DFT results

| Compound | Space group | Case | Theory | E_vac − E_CBM [eV] |
|---|---|---|---|---|
| Gd2WO6 | P212121 | (120) surface, ending in half a plane of O over half a plane of O and O, from the bulk band edges | DFT-HSE06 | 2.83 |
| Rb2Pb4O7 | #2 | (010) slab, outermost layer Rb2PbO2, subsurface O, from the bulk band edges | DFT-r2SCAN | 3.08 |
| triclinic ruthenium tetraphosphide | - | (111) slab, outermost layer P, subsurface P and Ru, from the bulk band edges | DFT-HSE06 | 3.72 |
| zavaritskite (bismuth oxyfluoride) | - | (001) slab, outermost layer F, subsurface Bi, from the bulk band edges | DFT-HSE06 | 2.90 |
| Na2Zn2Si2O7 | #40 | (100) slab, outermost layer half a layer of Na, subsurface O, from the bulk band edges | DFT-r2SCAN | 1.94 |
| ZnBe2S3 | #43 | (100) slab, outermost layer S, subsurface ZnBe2S, from the bulk band edges | DFT-HSE06 | 2.82 |
| Mg2GaVN4 | Pmn21 | (100) surface, ending in half a plane of Mg2N2 over GaVN2, Mg2N2 and GaVN2, from the bulk band edges | DFT-HSE06 | 1.66 |
| Be2SnSiP4 | #82 | (101) slab, outermost layer Be, subsurface P and Sn, from the bulk band edges | DFT-r2SCAN | 4.12 |
| BaSi7P10 | #1 | (01-1) slab, outermost layer P, subsurface Si, from the bulk band edges | DFT-r2SCAN | 4.77 |
| Mn2Sn3O8 | #12 | (110) slab, outermost layer O, subsurface O and Mn, from the bulk band edges | r²SCAN+U | 4.97 |
| pyrite-type zinc disulfide | - | (110) slab, outermost layer S, subsurface Zn (out of Zn2S2) and S, from the bulk band edges | DFT-HSE06 | 3.51 |
| rosiaite-type strontium metaantimonate | - | (10-10) slab, outermost layer half a layer of SrO2, subsurface Sb, from the bulk band edges | DFT-HSE06 | 3.09 |